At the PBEsol+D3(BJ) level, RbMgAs (P4/nmm, No. 129) (remark: without LO-TO splitting) shows a top zone-centre optical mode of 307 1/cm.
At the PET-MAD-S 1.6 (machine-learned potential) level, InCuAl₂O₄ (P6̄m2, No. 187) (-1.5% [112̄0] uniaxial strain) shows a ΔE vs. the undeformed cell of 2.197 meV atom⁻¹ and a uniaxial stress (+ tensile, − compressive) of -4.436 GPa.
According to DFT-r2SCAN, InAl₅As₄Bi₂ (P3m1, No. 156) has an atomic volume of 26.5 Å³/atom.
At the DFT-PBEsol level, Y₂ScInN (P4/mmm, No. 123) shows an atomic volume of 20.2 Å³/atom.
According to DFT (LDA), W₂Si₃C₅ (Imm2, No. 44) (+3% [010] uniaxial strain) has a calculated E_gap of 0.00 eV.
At the PBEsol+D3 level, Li2SnF6 (R3) shows an effective mass of electrons of 0.86 m₀.
According to DFT-HSE06, Co₄Fe₃Ni (P4̄m2, No. 115) (at a pressure of 12 GPa) has a mean density of states in a window of roughly ±0.2 eV centred on EF of 0.338 states/eV per atom, a spin polarization near the Fermi level of -39.75 % and a maximum local spin moment of 3.067 μ_B.
At the DFT-PBEsol level, Cd₃SeTe₂ (I4/mmm, No. 139) shows a mass density of 7.263 g/cc, an avg. NN distance rNN of 2.869 Å, an a-axis lattice constant of 4.153 Å, a unit-cell parameter c of 17.80 Å and a ⟨d⟩ from the Cd site to its 6 NNs of 2.948 Å.
At the DFT-PBEsol level, K₂PbCd₂Te₄ (C2/m, No. 12) (+1% [100] uniaxial strain) shows an atomic volume of 34.5 Å³/atom.
According to N12-SX, BI3 (P63/m) (at 6 GPa) has a calculated E_gap of 2.78 eV.
At the DD-r2SCANH level, Ag2CO3 (P21/m) (+2% uniaxial strain along [001]) shows a calculated lowest direct band-gap energy E_dir of 3.692 eV.
At the DFT-PBEsol level, Pt2AgAuGa4 (Pm) shows an atomic volume of 16.4 Å³/atom.
According to DFT-r2SCAN, HfNi4Zn2Ge (P4/mmm) has a formation energy from the elements of -0.29 eV per atom.
At the DFT-PBEsol level, Pt₂AlSi (P2₁/m, No. 11) shows a calculated E_gap of 0.00 eV.
At the DFT-r2SCAN level, Cd₄HgZnTe₆ (P3m1, No. 156) shows an atomic volume of 34.2 Å³/atom.
At the DFT-PBEsol level, Ag₃Cd₂AsO₆ (C2/m, No. 12) (remark: without LO-TO splitting) shows a top zone-centre optical mode of 654 1/cm.